Computed values

r2SCAN gives WCrO6 [P4/mmm] (-2% biaxial strain parallel to (001)) a net magnetization of 0.02 μB per atom. PBE predicts that RuCo [P-3m1] (cell parameters taken from RuRh) has a net magnetization of 0.82 μB per atom. LDA predicts that PdCo [R-3m] has a net magnetization of 1.07 μB per atom. Experimentally, PdCo (phase not stated) has a saturation moment per atom of 1.16 μB. r2SCAN gives CdMnSSe [Cm] (+1.2% shear strain between [010] and [001]) a net magnetization of 0.00 μB per atom.